compound & case & theory & remark & result \\
\hline
hydroxyl-covered monoclinic HfO₂(1̄11) with OH densities of 2.3 nm⁻² (terminal) and 2.3 nm⁻² (bridging) & P atom (in Cl2P; bonded to 2 Cl, and to O of the surface) of reacted PCl3 (split into Cl2P (on Hf and O) and Cl (on Hf)), surface coverage 0.76 nm⁻² & r2SCAN ΔSCF on r2SCAN+rVV10 geometries & its lab check passed, but had no case like this; other products may be lower & core-level P 2p3/2 binding energy (from the vacuum level of the adsorbate-free surface, calibrated to one measured line) 137.87 eV \\
bare Rh(111) & P atom (bonded to 3 Cl, and to Rh of the surface) of intact adsorbed PCl3, coverage 1.01 per nm² & PBEsol ΔSCF on r2SCAN+rVV10 geometries & its lab check passed, but had no case like this; at best metastable, as a reacted form is lower & core-level P 2p3/2 binding energy (from the Fermi level, calibrated to one measured line) 131.87 eV \\
bare Cu(100) & P atom (bonded to 3 H, and to Cu of the surface) of intact adsorbed PH3, coverage 0.99 per nm² & r2SCAN ΔSCF on r2SCAN+rVV10 geometries & its lab check passed, but had no case like this & core-level P 2p3/2 binding energy (from the Fermi level, calibrated to one measured line) 131.10 eV \\
hydroxylated wurtzite ZnO(0001), with 5.6 bridging OH per nm² & P atom (bonded to 3 H, and to Zn of the surface) of intact adsorbed PH3, coverage 0.92 per nm² & HSE06 ΔSCF on r2SCAN+rVV10 geometries & its lab check passed, but had no case like this; the slab has an unscreened polarization field; the slab's own field lowers the top's lines by roughly 0.2 eV against the substrate's; a bond of the surface opens & core-level P 2p3/2 binding energy (from the vacuum level of the adsorbate-free surface, calibrated to one measured line) 135.34 eV \\